Simulation summary

1. gas-phase reaction TiEt(OMe)3 → Ti(OMe)3 + Et: ωB97M-V//PBE0-D3(BJ) bond-breaking enthalpy at 298 K 211.8 kJ/mol, Gibbs free energy of reaction at 298 K and 1 bar 148 kJ/mol, Gibbs free energy of reaction at 500 K and 1 bar 104 kJ/mol, Gibbs free energy of reaction at 700 K and 1 bar 59 kJ/mol
2. the gas-phase reaction AlEt2Cl → AlEt2 + Cl: CCSD(T)//PBE0-D3(BJ) (remark: not checked against measurements) bond-breaking enthalpy at 298 K 508.6 kJ/mol